Computed values

Cd2Cl2S (I-42d, #122)
functional: mBJ
calculated excess of the least direct gap over the band gap in mBJ: 0.00 eV

alpha-Pb3V2O8 (C2), Tl on Pb's site
functional: the study of a defect (r2SCAN, against HSE06's band edges)
defect's formation energy in mid-gap, under the growth that favours it: 0.24 eV

GaN: GaN with 1 C, 1 Mg and 1 H added, and 1 Ga and 1 N removed, in charge state −1, structure ed9249
functional: r²SCAN
energy from the start: -1.83 eV

Cl2HgO2Pb2 (C2/m, #12)
functional: r2SCAN+rVV10
formation energy: -1.21 eV/atom

lone Ga in Y2O3 at Δμ(O) = −2 eV
functional: HSE06
remark: Fermi level 2 eV below the conduction edge
formation energy: 1.03 eV

AgF4NbO(100) surface (C2, #5)
functional: r2SCAN+rVV10
surface energy: 0.28 J/m2

Li2TiF6 (P-31m)
functional: r2SCAN+rVV10
hole mass in the heaviest direction: 12.12 mₑ
holes' distance to the next band at their edge: 0.16 eV
electrons' least distance to the next band, among the states near their edge: 0.00 eV
holes' least distance to the next band, among the states near their edge: 0.00 eV

P2S6Zn2 (C2/m, #12)
functional: HSE06
calculated least direct gap: 3.57 eV